Computed values

Calculations on Ge2 Ni2 Pd1 V1 [P4mm] (at 15 GPa) with HSE yield a computed energy band gap of 0.00 eV. With r²SCAN-L, we obtain for Ba1 K2 Mo1 O8 W1 [R3m] a computed energy band gap of 4.54 eV. Experimentally, Zn0.6Mg0.4O (alloy, wurtzite, P63mc) has an optical gap of 4.35 eV (film, 298 K, approximate, excitonic absorption edge, barrier layers, optical transmittance). With LDA, we obtain for Mg2Zn3O5 [R3m] a computed energy band gap of 1.26 eV. Calculations on W3MoS5Se3 [P3m1] (-0.8% uniaxial strain along [11-20]) with B3LYP yield a computed energy band gap of 1.56 eV.